Formula  Space group  Theory  Shear modulus (Hill average) [GPa]  Young's modulus (Hill average) [GPa]  Elastic constant C11 [GPa]  Elastic constant C12 [GPa]  Elastic constant C13 [GPa]  Elastic constant C33 [GPa]
Nb4BPTe2  P-3m1  SevenNet-l3i5 (machine-learned potential)  36.05  99.06  153.4  91.58  132.7  245.3